Calculations on an O atom (bonded to 4 In and 1 Zn; 2.60 Å from the defect) at an O vacancy holding one H (charge -1; as H on metal; the missing O was bonded to 2 In and 2 Zn; nearest metals Zn at 1.7 Å, Zn at 1.9 Å, In at 2.4 Å, Zn at 2.5 Å and Ga at 3.2 Å) in amorphous In-Ga-Zn-O (In:Ga:Zn = 3:1:1) with r2SCAN (remark: not checked against measurements; a learned potential made the glass; it may ionize in a larger cell; metals trap two of the electrons, and in HSE06 such forms are almost never as stable as charge +1; includes a lasting rearrangement of the glass; without the cell's charged background, about 0.2 eV higher per unit of positive charge; with the core hole its sign may differ) yield an O 1s XPS binding energy shift (initial-state approximation) referenced to the mean of all O sites in the defect-free film of -0.51 eV and an initial-state O 1s core-level shift (CLS) from the same atom's binding energy in the pristine structure of 0.03 eV.
With RPBE, we obtain for diffusion of the Si self-interstitial along the (103)[010] symmetric tilt grain boundary in C11b MoSi2 (remark: not checked against measurements) a migration barrier in the easiest direction minus the bulk's, plus the segregation energy of -0.20 eV.
With r²SCAN molecular dynamics, we obtain for the recoil ejection of MoF3 from the surface of initially clean Mo(100) surface with F at a coverage of 15.2 × 10¹⁴ cm⁻² (kick along the outward normal to the group MoF3 as a whole with ligands that it shared with its neighbours, which has 9 Mo-Mo and 3 F-Mo bonds to the surface and whose Mo lies 1.35 Å below the highest atom, 0.79 nm² cell at 0 K) (remark: not checked against measurements) an estimated final outward KE of escaped MoF₃ following a recoil of 12.21 eV of 5.70 eV.
Calculations on nitrogen vacancy near the interface of (0001)-oriented GaN with Al₂SiO₅ (1.5 Å into the GaN from interface 1, the Ga face, (0001), of GaN against Al2SiO5, at a site bonded to 4 Ga) with HISS (remark: one site in one model; a metastable level in HSE06; the defect moves or rebonds away from this site; includes a wider rearrangement of the stack; not converged with the cell's size; the same calculation in HSE06 missed its lab check) yield a Fermi level position above the GaN VBM where the stable charge state changes between +3 and +2 of 3.13 eV and a Fermi level position above the GaN VBM where the stable charge state changes between +2 and +1 of 2.59 eV.
Calculations on an O atom (bonded to 4 Zn; 2.76 Å from the defect) at an O vacancy holding two H (charge 0; as two H on metals; the missing O was bonded to 1 In, 1 Ga and 2 Zn; nearest metals Ga at 1.8 Å, Zn at 2.1 Å, In at 2.4 Å, Zn at 2.6 Å and Ga at 3.3 Å) in amorphous In-Ga-Zn-O (In:Ga:Zn = 1:1:4) with r2SCAN (remark: not checked against measurements; a learned potential made the glass; with the core hole its sign may differ) yield an O 1s XPS binding energy shift (initial-state approximation) referenced to the mean of all O sites in the defect-free film of 0.15 eV and an initial-state O 1s core-level shift (CLS) from the same atom's binding energy in the pristine structure of -0.05 eV.
Calculations on gaseous Ni(OMe)2 (name: dimethoxonickel) with binary-encounter-Bethe (BEB) theory on G0W0 levels//ωB97X-D3(BJ) (remark: not checked against measurements) yield a σ_max (total electron-impact ionization) of 13.3 Å² and an electron impact energy at maximum σ_ion of 92 eV.
With binary-encounter-Bethe (BEB) theory on G0W0 levels//ωB97X-D3(BJ), we obtain for gaseous HfCl3(dmp) (name: trichloro(3-dimethylaminopropyl)hafnium) (remark: not checked against measurements) a total electron-impact ionization cross section at 70 eV of 31.3 Å², a total electron-impact ionization cross section at 100 eV of 30.1 Å², a total electron-impact ionization cross section at 200 eV of 23.5 Å², a total electron-impact ionization cross section at 500 eV of 13.6 Å² and a total electron-impact ionization cross section at 1000 eV of 8.20 Å².
With ωB97M-V/C-PCM//B3LYP-D4, we obtain for the H₃O⁺-assisted cleavage of the Si-Si bond in the silicon model cluster SiH(OH)₂-SiH₃ by HF in water (3 further explicit waters, etchant at 1 mol/L, its parts already together, associative path) (remark: this method missed its lab check; the change with temperature is unreliable) a decadic logarithm of the Eyring–Polanyi rate per bond in s⁻¹ at 80 °C with the pre-formed etchant complex at 1 mol dm⁻³ of -7.0.
Calculations on B in an interstitial position (Bᵢ) in Mg₃CdTe₄ in #215 (an ordered alloy) with r²SCAN+rVV10 with HSE06 band edges (remark: a lower state may be missing; such peaks were too low in GaN) yield a peak photon energy emitted if hole capture by the 0 charge state is radiative of 0.86 eV.
Calculations on interstitial O in CaF2 in Fm-3m (in the lowest form on its migration path) with HSE06 (remark: a rival form or path lies close; not checked against measurements) yield a V_rel (q = 0) of 9.5 Å^3.
With B2GP-PLYP-D3(BJ)//ωB97X-D3(BJ), we obtain for the gas-phase dissociative ionization e⁻ + Nb(SiMe3)Cl4 → NbCl4⁺ + SiMe3 + 2 e⁻ (remark: not checked against measurements) a 0 K thermochemical limit for the reaction of 9.42 eV.
Calculations on the band of the antisymmetric Rh-O stretch of O bonded to three Rh (4 modes per cell) at the reacting site after the step O2 → O* + O* (O2 dissociates at its O-O bond) on bare rhodium (111) substrate (1.0 nm² cell) with r²SCAN+rVV10 (remark: the product may have lower forms) yield an average length of the stretching bonds of 1.981 Å and a bond-parallel Cartesian force constant k_∥ between the two bonded atoms of 8.8 eV/Å².